* low-density amorphous InGaZnO<sub>4</sub> (5.53 g/cm³), Zn atom (bonded to 4 O; 3.76 Å from the defect) at interstitial H (charge -1; as H on metal; nearest metals In at 1.9 Å, In at 2.0 Å, In at 3.6 Å, In at 3.7 Å and In at 3.7 Å): HSE06 on r²SCAN geometries (remark: such values missed their lab check; a learned potential made the glass; usually not the lowest form at this charge) quadrupole coupling C_Q of ⁶⁷Zn 28.9 MHz
* polar o-ZrO<sub>2</sub> with 6.25% of the cations replaced by Ti, film orientation (001), biaxial strain +1%, alloy model: one Zr<sub>30</sub>Ti<sub>2</sub>O<sub>64</sub> SQS, domain state: single, tensor axes: 1 = long axis, 3 = P direction from the fluorite reference: r²SCAN+rVV10 (remark: not checked against measurements) piezoelectric constant d33,f of a clamped film (along its normal) -6.46 pm/V
* In-Zn-O in the amorphous phase (In:Zn at. ratio 5:1), O atom (bonded to 4 In at 2.08 to 2.50 Å), melt-quench model no. 1, without defects: r²SCAN with semicore states (remark: such values missed their lab check; a learned potential made the glass) quadrupole coupling C_Q of ¹⁷O 2.87 MHz
* N vacancy close to the Si(001)/Si<sub>3</sub>N<sub>4</sub> interface, layer: amorphous Si<sub>3</sub>N<sub>4</sub>, distance from interface 1: 3.2 Å, bonded atoms: 3 Si: HISS (remark: one site in one model; shallow levels aren't counted; the defect moves or rebonds away from this site) stable charge with the Fermi level at the VBM of Si 1 e, stable charge with the Fermi level at the CBM of Si -1 e
* Zr3AlN (Cmcm), r2SCAN structure, axes a < c < b: HSE06 ballistic conductance per area (across the (001) plane) 0.388 ×10¹⁵ S/m², ballistic conductance per area (across the (100) plane) 0.703 ×10¹⁵ S/m², ballistic conductance per area (across the (010) plane) 0.206 ×10¹⁵ S/m², ballistic conductance per area (across the (110) plane) 0.677 ×10¹⁵ S/m², ballistic conductance per area (across the (101) plane) 0.672 ×10¹⁵ S/m², ballistic conductance per area (across the (011) plane) 0.343 ×10¹⁵ S/m²
* Si<sub>42</sub>C<sub>10</sub>O<sub>64</sub> model of amorphous silicon oxycarbide containing 9 at.% carbon and no hydrogen, one CO2 molecule, at one supercell's bottleneck, with a closest C–O contact of 2.84 Å and its centre 2.83 Å from the nearest atom of the empty host: transition-state theory on r²SCAN+rVV10 (remark: not checked against measurements; the glass is a bond-switching model; for the intact gas, which may also react with the glass; one of the path's saddles is unconfirmed, so the barrier may be too low; uncertain by an order of magnitude or more; a real film may be far more permeable) log10 of the permeability in mol/(m s Pa) (that cell's, dilute gas, 200 °C) -12.1, log10 of the permeability in mol/(m s Pa) (that cell's, dilute gas, 400 °C) -12.8, log10 of the permeability in mol/(m s Pa) (that cell's, dilute gas, 900 °C) -13.4
* otherwise H-covered Si(001)-2×1, band of the symmetric Si-B stretch of BH2 bonded to two Si (mixed with the motion of the slab's own bonds; one mode per cell) at the reacting site after the step B2H6(g) → BH3* + BH3(g) (at the two atoms of one dimer (bare Si and bare Si)), 2.4 nm² cell: PBEsol (remark: the product may have lower forms) mean length of the stretching bonds 2.059 Å
* bare Mo(110), reaction Hf(MeCp)2Me(OMe) → Hf(MeCp)2(OMe)* + Me* (Hf(MeCp)2Me(OMe) = methoxo(methyl)bis(methylcyclopentadienyl)hafnium), 1.12 nm² cell, gas at 10 Pa: transition-state theory on r²SCAN+rVV10 (remark: this method missed its lab check on sticking probabilities; crowded by its periodic images; the adsorbed molecule has a nearly broken bond; with estimated vibrations) Arrhenius activation energy of the reaction from the adsorbed state (250 °C) 0.98 eV, log10 of the prefactor of the reaction from the adsorbed state in s⁻¹ (250 °C) 12.5, log10 of the rate constant of the reaction from the adsorbed state in s⁻¹ (250 °C) 3.0